First-principles data

crystal  case  theory  remark  ΔHf at the electrode Fermi level vs. fcc Al and hcp Hf [eV]
substitutional Al on the Hf site in the TiN(001)/m-HfO2(010)/TiN(001) metal–insulator–metal stack  monoclinic HfO2 region, 3.3 Å away from the last atomic plane of the electrode at interface 1, bonded to 7×O, 9.4×10¹³ cm⁻²  PBEsol  one site in one model; not checked against measurements  1.44